Calculated properties

DFT-r2SCAN gives SrCa₃Ge₂ (space group #26) a mean longitudinal polar phonon of 21 meV.
DFT-r2SCAN gives BaAl₄Sb₂O₁₂ (space group #87) a mean longitudinal polar phonon of 65 meV.
DFT-r2SCAN gives Ag₂Sc₂HfS₆ (space group #162) a mean longitudinal polar phonon of 33 meV.
r²SCAN+rVV10 and r²SCAN predicts that SnGe₃S₄ (space group #6) has a mean longitudinal polar phonon of 34 meV.
DFT-r2SCAN gives ilmenite MgSnO₃ a mean longitudinal polar phonon of 78 meV.
r²SCAN+rVV10 and r²SCAN gives BaSrMgP₂ (space group #36) a mean longitudinal polar phonon of 34 meV.
DFT-r2SCAN gives AgGaSiS4 (space group I-4) a mean longitudinal polar phonon of 36 meV.
DFT-r2SCAN predicts that CaLaMgNbO₆ (space group #8) has a mean longitudinal polar phonon of 66 meV.
r²SCAN+rVV10 and r²SCAN gives WMoTeSe3 (space group P-6m2) a mean longitudinal polar phonon of 32 meV.
r²SCAN+rVV10 and r²SCAN gives Bi2Se2S (space group R-3m) a mean longitudinal polar phonon of 23 meV.
DFT-r2SCAN gives MgZn2O3 (space group Imm2) a mean longitudinal polar phonon of 74 meV.
r²SCAN+rVV10 and r²SCAN predicts that Ba2YScS5 (space group Cmc21) has a mean longitudinal polar phonon of 34 meV.
r²SCAN+rVV10 and r²SCAN gives MgCd₂Te₃ (space group #9) a mean longitudinal polar phonon of 23 meV.
DFT-r2SCAN gives ZnAl₂Se₂S₂ (space group #5) a mean longitudinal polar phonon of 42 meV.
r²SCAN+rVV10 and r²SCAN predicts that BiS₂ (space group #12) has a mean longitudinal polar phonon of 24 meV.
DFT-r2SCAN gives InGa₂N₃ (space group #36) a mean longitudinal polar phonon of 82 meV.
r²SCAN+rVV10 and r²SCAN predicts that CaMg₅Sb₄ (space group #164) has a mean longitudinal polar phonon of 26 meV.
r²SCAN+rVV10 and r²SCAN gives AgAlSnSe₄ (space group #82) a mean longitudinal polar phonon of 25 meV.
DFT-r2SCAN gives Ca₃BCNCl₂ (space group #62) a mean longitudinal polar phonon of 48 meV.
DFT-r2SCAN predicts that Ca₃Ga₂Ge₃O₁₂ garnet has a mean longitudinal polar phonon of 72 meV.
DFT-r2SCAN gives DyCuW₂O₈ (space group #2) a mean longitudinal polar phonon of 48 meV.
DFT-r2SCAN predicts that CaAlPO (space group Pmc21) has a mean longitudinal polar phonon of 57 meV.
DFT-r2SCAN predicts that SrCuScSe₃ (space group #11) has a mean longitudinal polar phonon of 28 meV.
DFT-r2SCAN predicts that K₂NaCo(CN)₆ (space group #14) has a mean longitudinal polar phonon of 21 meV.